{"formula": "Ba2SnTiO6", "sg": "Fm-3m", "case": "-4.5% uniaxial strain along [110], other dimensions held", "xc": "PET-MAD-S 1.6 (machine-learned potential)", "energy difference ΔE with respect to the unstrained lattice [meV per atom]": 28.88, "uniaxial stress σ (positive in tension) [GPa]": -16.17}
{"formula": "CaEuFe4Si4", "sg": "Cmmm", "case": "-3% biaxial strain in the (010) plane", "xc": "DFT-HSE06", "remark": "doubtful", "energy difference ΔE with respect to the unstrained lattice [meV per atom]": 15.09, "mean in-plane normal stress in the tension-positive convention [GPa]": -4.828}